Calculated properties

scalar-relativistic PBE0 predicts that an isolated pair of neutral Si and Cl atoms (lowest electronic state found, classical scattering by the repulsive part of the potential, by centre-of-mass energy) (remark: not checked against measurements) has a momentum-transfer cross section at 100 eV of 3.16 Å², a momentum-transfer cross section at 300 eV of 1.67 Å², a momentum-transfer cross section at 1000 eV of 0.744 Å² and a momentum-transfer cross section at 3000 eV of 0.310 Å².